Calculated properties

reaction Mo((CH3)3CN)2(N(CH3)2)2* → Mo((CH3)3CN)(N(CH3)2)2* + (CH3)3CN* on Mo(110) precovered with 5.7 CH3 per nm², surface cell area 1.75 nm² by rev-vdW-DF2 (remark: getting through the layer probably has a higher barrier) → d(Mo–N) at the transition state for the bond being cleaved 3.43 Å, abs(ν_imag) at the TS, rigid slab 97 cm^-1, net charge on the adsorbate at the saddle point (Bader partitioning) -1.38 e, zero-point energy correction to the forward activation energy 0.11 eV
reaction Mo(N(CH3)2)3(NH2)* + H* → Mo(N(CH3)2)2(NH2)* + HN(CH3)2* on Mo/N-terminated β-Mo2N(001) by rev-vdW-DF2 (remark: the saddle is only one stage's, and another may be higher; DFT didn't follow the whole path) → d(Mo–N) at the transition state for the bond being cleaved 2.35 Å, r(N···H) of the newly forming bond in the transition structure 1.29 Å, abs(ν_imag) at the TS, rigid slab 945 cm^-1, net charge on the adsorbate at the saddle point (Bader partitioning) -0.55 e, zero-point energy correction to the forward activation energy 0.03 eV